Relaxed structures from a DFT study of the aqueous cleavage of the Al-O bond of AlCl2(H2O)-OAl(OH)2(H2O) (a cluster model of Al2O3) by HCl; 3 further explicit waters, its parts already together

They can include metastable forms and fragments. Learned potentials proposed many of the starting structures.

The reactants' complex (2 Al, 3 Cl, 13 H and 8 O atoms, singlet), relaxed in B3LYP-D4 in a continuum of water:
26
pbc="F F F"
O -0.042 -0.282 1.948
Al -0.033 -1.533 0.723
O -0.533 -3.133 1.123
O 1.692 -1.698 0.174
O -0.928 -0.792 -0.646
Al -2.611 -0.184 -0.723
O -2.469 1.525 -0.359
Cl -3.702 -1.268 0.799
Cl -3.438 -0.555 -2.679
Cl 1.745 2.751 -0.73
O 3.296 0.24 0.253
O 0.569 0.363 -2.384
O -0.514 2.049 1.15
H 0.333 -0.423 2.828
H -1.459 -3.313 1.331
H 1.952 -2.313 -0.532
H 2.36 -0.896 0.202
H -1.346 1.904 0.539
H -3.249 2.095 -0.315
H 1.319 -0.187 -2.661
H 2.832 1.074 -0.017
H 3.601 0.397 1.161
H 0.975 1.135 -1.92
H -0.312 -0.366 -1.348
H -0.284 1.102 1.54
H 0.246 2.309 0.545

The products' complex (2 Al, 3 Cl, 13 H and 8 O atoms, singlet), relaxed in B3LYP-D4 in a continuum of water:
26
pbc="F F F"
O -1.194 2.39 -0.576
Al 0.205 1.784 0.262
O 1 0.682 -0.932
O -0.392 0.718 1.628
O 1.348 2.82 1.034
Al 2.238 -2.116 1.194
O 2.746 -0.894 0.049
Cl 1.685 -1.217 3.11
Cl 0.491 -3.082 0.338
Cl 3.782 -3.581 1.566
O -2.124 -1.002 0.933
O -0.492 -0.693 -2.544
O -2.718 0.322 -1.358
H -1.674 3.138 -0.193
H 1.729 0.057 -0.565
H 0.271 0.246 2.176
H -1.124 0.021 1.386
H -2.274 1.179 -1.109
H 0.431 0.141 -1.581
H 3.578 -0.425 0.21
H -2.457 -0.624 0.08
H -1.569 -1.76 0.679
H -0.399 -1.634 -2.324
H 1.882 3.423 0.5
H -3.578 0.545 -1.743
H -1.391 -0.436 -2.223

An intermediate (2 Al, 3 Cl, 13 H and 8 O atoms, singlet), relaxed in B3LYP-D4 in a continuum of water:
26
pbc="F F F"
O 0.044 -1.435 1.029
Al -0.031 -1.199 -0.773
O -1.7 -1.041 -1.252
O 0.962 -2.461 -1.412
O 0.736 0.412 -1.062
Al 2.258 0.871 -1.868
O -1.904 -0.48 2.441
Cl 2.311 -0.017 -3.831
Cl 3.94 0.151 -0.696
Cl 2.327 3.021 -1.993
O -2.87 0.824 0.262
O -0.593 2.282 0.094
O 2.4 -0.96 2.044
H 0.935 -1.255 1.475
H -2.231 -1.845 -1.339
H 1.098 -2.535 -2.365
H 2.379 -0.266 2.723
H -1.6 0.148 3.116
H -0.698 -1.06 1.619
H -1.504 1.897 0.158
H -3.772 1.072 0.008
H -2.566 0.12 -0.377
H -0.681 3.075 -0.457
H 0.227 1.187 -0.617
H 2.91 -0.573 1.308
H -2.375 0.068 1.765

An intermediate (2 Al, 3 Cl, 13 H and 8 O atoms, singlet), relaxed in B3LYP-D4 in a continuum of water:
26
pbc="F F F"
O 0.624 -1.936 -1.16
Al 1.572 -0.512 -0.193
O -2.219 0.429 -0.451
O 2.496 0.874 0.923
O 0.076 -0.146 0.784
Al -1.138 1.314 0.942
O -0.211 2.184 -0.553
Cl -2.686 3.016 0.921
Cl 0.319 2.467 2.413
Cl -2.198 0.118 2.627
O -1.993 -2.231 -0.661
O 1.56 0.619 -1.57
O 2.825 -1.689 0.162
H 1.054 -2.806 -1.174
H -2.199 -0.564 -0.513
H -2.523 -2.665 -1.349
H 3.169 1.429 0.497
H -3.148 0.707 -0.487
H 3.57 -1.374 0.691
H -2.187 -2.713 0.161
H 0.504 1.644 -1.044
H -0.246 -0.866 1.349
H 1.249 0.257 -2.411
H 0.181 3.045 -0.338
H -0.345 -2.087 -0.99
H 1.895 1.483 1.424

The products' complex (2 Al, 3 Cl, 13 H and 8 O atoms, singlet), relaxed in B3LYP-D4 in a continuum of water:
26
pbc="F F F"
O 0.068 0.777 1.831
Al 1.71 0.254 1.364
O 2.354 2.164 1.446
O 1.953 0.143 -0.405
O 3.015 -0.12 2.48
Al -1.798 -0.537 -1.498
O 0.061 -0.771 -1.779
Cl -2.218 -2.217 -3.005
Cl -1.873 -2.012 0.345
Cl -2.02 1.171 -3.067
O -3.748 -0.278 -1.155
O -1.441 0.865 -0.227
O 1.017 -1.607 1.374
H -0.012 1.65 2.238
H 1.952 2.806 0.837
H 2.332 0.913 -0.849
H 0.837 -0.383 -1.196
H 1.575 -2.285 0.959
H 3.314 2.311 1.401
H 0.35 -1.608 -2.172
H -4.262 0.067 -1.906
H -4.246 -1.032 -0.796
H 3.086 -1.035 2.779
H -1.255 1.723 -0.64
H 0.101 -1.752 1.026
H -0.849 0.79 0.614

The reactants' complex (2 Al, 3 Cl, 13 H and 8 O atoms, singlet), relaxed in B3LYP-D4 in a continuum of water:
26
pbc="F F F"
O 1.904 0.684 1.088
Al 0.817 -0.745 0.265
O -0.284 -2.107 -0.561
O 1.865 -0.496 -1.42
O -0.355 0.605 -0.433
Al -1.504 0.658 -1.801
O -2.231 -0.929 -1.761
Cl -2.906 2.272 -1.555
Cl -0.315 0.95 -3.608
Cl 0.347 3.273 1.04
O -1.628 1.366 2.558
O 1.933 -2.023 0.817
O -0.309 -0.776 1.828
H 2.796 0.797 0.722
H -1.097 -1.806 -1.081
H 2.379 -1.261 -1.729
H 1.433 -0.109 -2.205
H -0.838 0.037 2.113
H -2.669 -1.294 -2.542
H 0.185 -2.761 -1.104
H -1.1 2.082 2.131
H -2.496 1.405 2.126
H 2.683 -1.742 1.354
H -0.197 1.493 -0.025
H 1.512 1.6 1.157
H 0.072 -1.176 2.625
